compound  space group  theory  result
monoclinic intermetallic Fe2CoPtNi8  P2/m, #10  PBEsol+DMFT  largest lasting moment of a d shell in the paramagnet 2.466 μB; largest instantaneous moment of a d shell 2.715 μB
monoclinic intermetallic Pd5Ag2  C2/c, #15  PBEsol+DMFT  largest lasting moment of a d shell in the paramagnet 0.104 μB; largest instantaneous moment of a d shell 0.664 μB; mass enhancement of the quasiparticles 1.195